{"compound": "m-HfO₂", "method": "DFT (r2SCAN)", "upper edge of the phonon spectrum (144-site supercell, LO-TO splitting neglected) [1/cm]": 820}
{"compound": "solution-phase equilibrium SO₄²⁻ + [Ru(H₂O)₆]²⁺ ⇌ [Ru(SO₄)(H₂O)₅]⁰ + H₂O (solvent: water)", "system": "ligand, in any protonation state: sulfate", "method": "ωB97M-V/SMD//B3LYP-D4 with 12 explicit outer waters plus a DLPNO-CCSD(T) correction found without them", "remark": "the same calculation in ωB97M-V/SMD missed its lab check; the method's mean absolute error on like measurements is 2.3 log units; a structure keeps a stray imaginary mode", "log K for binding at 25 °C": 5.0}
{"compound": "4H-SiC", "system": "Pd_C center, 2b site, CN = 4 (Si), d_avg = 1.88 Å", "method": "hybrid DFT (HSE06)", "remark": "less sure for a partly filled d or f shell; a charge may not be stable; the host's gap may be too narrow", "(-1/0) charge transition level above the VBM [eV]": 3.04, "(-1/0) charge transition level below the CBM [eV]": 0.10}
{"compound": "reaction of HCl with GaF₂(H₂O)–OGa(OH)₂(H₂O) (model compound for Ga₂O₃) that cleaves the Ga–O linkage in aqueous solution", "system": "reactants plus 3 explicit H2O, preformed etchant complex conc. 1 M, incoming group attaches to the metal first", "method": "ωB97M-V/C-PCM//B3LYP-D4", "remark": "this method missed its lab check; the metal has fewer neighbors than in many solids, so may react far more easily than its film; the metal may hold too few waters; ωB97M-V's barriers on metals are below measured ones; forms with a further bridge, which can be much lower, were left out", "ΔG‡(25 °C, largest rise from reactants or any earlier minimum) [kJ mol⁻¹]": 50.8, "log10(k_Eyring/s⁻¹) per bond at 25 °C with 1 mol/L pre-associated etchant": 3.9}
{"compound": "a-In-Zn-O (cation ratio In:Zn = 1:3)", "system": "O atom (bonded to 1 In and 3 Zn; 3.29 Å from the defect) at an O vacancy (charge +2; the missing O was bonded to 2 In and 2 Zn; nearest metals In at 2.2 Å, Zn at 2.5 Å, Zn at 2.5 Å, In at 2.7 Å and In at 3.2 Å)", "method": "LAK on r2SCAN geometries", "remark": "such values missed their lab check; a learned potential made the glass; the sign means little, as η is near 1", "NQCC C_Q for ¹⁷O [MHz]": -4.10}
{"compound": "OH-terminated amorphous SiO₂ (4.1 OH nm⁻²)", "system": "reaction O-H* + Mo(cht)(CO)3 → O-Mo(CO)3(cht·H)* (Mo(cht)(CO)3 = tricarbonyl(cycloheptatriene)molybdenum) at a full inhibitor layer of butylphosphonic acid (bound by BuPO3H2 + OH* → PC4H10O3* + H2O; 3.4 per nm²), 1.45 nm² supercell, gas pressure 10 Pa", "method": "transition-state theory on rev-vdW-DF2//r2SCAN+rVV10", "remark": "not checked against measurements; an unconfirmed saddle; one patch of a glass that a learned potential made; the product can fall back, so it assumes a further step that takes 1 s; the slab has a lower form; with estimated vibrations", "log10 of the site-normalised net rate (s⁻¹) at 150 °C, parallel reactions not considered": -32.6, "log10 of the site-normalised net rate (s⁻¹) at 250 °C, parallel reactions not considered": -29.1, "log10 of the site-normalised net rate (s⁻¹) at 350 °C, parallel reactions not considered": -26.7}
{"compound": "gaseous HfH2⁺", "system": "doublet, cation of: hafnium dihydride", "method": "ωB97X-D3(BJ)", "Hirshfeld charge q(Hf) [e]": 1.20, "net charge on each H atom from Hirshfeld population analysis [e]": -0.10, "Hirshfeld spin density on Hf": 0.98, "Hirshfeld spin on each H": 0.01}
{"compound": "the gas-phase reaction Al(EtCp)(CH3)2 → Al(cyclo[C(CH2CH2)CHCHCHCH])(CH3) + CH4", "method": "PBE0-D3(BJ)", "transition-state imaginary frequency, given as a positive number [1/cm]": 1445, "C–H distance in the transition state, breaking bond [Å]": 1.532, "Al–C distance in the transition state, breaking bond [Å]": 2.172, "carbon-hydrogen distance in the activated complex (bond being formed) [Å]": 1.425}
{"compound": "gas-phase reaction HCl + Si(OH)3(Si(OH)3) → SiH(OH)3 + SiCl(OH)3", "system": "second reactant: a molecular model of an oxygen vacancy, which is an Si-Si bond; surface modeled: silica", "method": "transition-state theory with Eckart tunneling on PW6B95-D3(BJ)//ωB97X-D3(BJ)", "remark": "not checked against measurements", "base-10 logarithm of the limiting high-pressure rate constant k∞ in cm³ molecule⁻¹ s⁻¹ at 100 °C": -24.4, "base-10 logarithm of the limiting high-pressure rate constant k∞ in cm³ molecule⁻¹ s⁻¹ at 200 °C": -22.2, "base-10 logarithm of the limiting high-pressure rate constant k∞ in cm³ molecule⁻¹ s⁻¹ at 300 °C": -20.7, "base-10 logarithm of the limiting high-pressure rate constant k∞ in cm³ molecule⁻¹ s⁻¹ at 400 °C": -19.6}
{"compound": "O-precovered Ru(0001) (0.25 ML, hcp sites, 2×2)", "system": "Cl atom (in Cl2Ge; bonded to Ge) of reacted GeCl4 (split into Cl2Ge (on O and Ru) and 2 × Cl (on Ru)), surface coverage 0.99 nm⁻²", "method": "PBEsol ΔSCF on r2SCAN+rVV10 geometries", "remark": "its lab check passed, but had no case like this; other products may be lower", "Cl 2p3/2 core-level binding energy (CLBE, Fermi-level reference, aligned to one measured peak) [eV]": 198.51}
{"compound": "monoclinic ZrO2", "space_group": "P21/c", "system": "Rh on Zr's site, net spin 1 μB at charge 0 and 0 μB at charge -1", "method": "hybrid DFT (HSE06)", "remark": "the host also self-traps holes; such barriers missed their lab check, and real ones can be far lower", "activation barrier for capture of a hole at charge -1, Marcus model [eV]": 0.30}
{"compound": "gaseous B(NMe2)", "system": "name: (dimethylamido)boron", "method": "B2GP-PLYP-D3(BJ)//ωB97X-D3(BJ)", "remark": "not checked against measurements", "adiabatic ionization potential [eV]": 8.20}